Simulation summary

Q: What does DFT-PBEsol give for a (111)-oriented surface of Mg-Hg compound MgHg2 (I4/mmm, tetragonal)?
A: The surface formation energy is 0.59 J/m^2.

Q: What does DFT-r2SCAN give for a (001)-oriented surface of La-Mg-Co compound La2MgCo2 (P4/mbm, tetragonal)?
A: The surface formation energy is 0.90 J/m^2.

Q: What does DFT-r2SCAN give for the (100) surface of RbCdAuS2 (Pcca)?
A: The surface formation energy is 0.27 J/m^2.

Q: What does r2SCAN+rVV10 give for the (110) surface of Ba (Im-3m)?
A: The surface formation energy is 0.41 J/m^2.